First-principles data

Task: estimate the r2SCAN+SOC result for pyrochlore iridate Y2Ir2O7.
Answer: near-Fermi-level density of states (DOS, window half-width ≈ 0.4 eV) 0.394 states/eV per atom

Q: What does LDA give for orthorhombic Ti5Mo (space group Cmmm)?
A: The near-Fermi-level density of states (DOS, window half-width ≈ 0.4 eV) is 1.428 states/eV per atom.

Task: estimate the HLE17 result for Zr4Mo4CN7 (space group Pm).
Answer: near-Fermi-level density of states (DOS, window half-width ≈ 0.4 eV) 0.441 states/eV per atom

Q: What does HISS give for cadmium at a substitutional site (site 1 of 2) in rhombohedral zinc (space group R-3m) (Cd doping level: 16.7%)?
A: The near-Fermi-level density of states (DOS, window half-width ≈ 0.4 eV) is 0.203 states/eV per atom.

Task: estimate the PBEsol result for Ni2AgIn (space group P-3m1).
Answer: near-Fermi-level density of states (DOS, window half-width ≈ 0.4 eV) 0.870 states/eV per atom, Hill-averaged shear modulus G_H 46.17 GPa, E_Hill 123.2 GPa, c11 199.6 GPa, c12 106.0 GPa and c13 74.41 GPa

Q: What does r2SCAN+SOC give for a neutral missing niobium atom (site 1 of 5) in monoclinic Nb5WCN5 (space group Cm) (36-atom host supercell)?
A: The near-Fermi-level density of states (DOS, window half-width ≈ 0.4 eV) is 0.234 states/eV per atom.

Q: What does WC give for Br substituting for S in TaNb4Se2S2 (space group C2/m) (1 in 6)?
A: The near-Fermi-level density of states (DOS, window half-width ≈ 0.4 eV) is 0.545 states/eV per atom.

Task: estimate the HSE06 result for a neutral arsenic-on-cobalt antisite defect in orthorhombic Sc5Co2As (space group Fmmm) (32-atom host supercell).
Answer: near-Fermi-level density of states (DOS, window half-width ≈ 0.4 eV) 0.616 states/eV per atom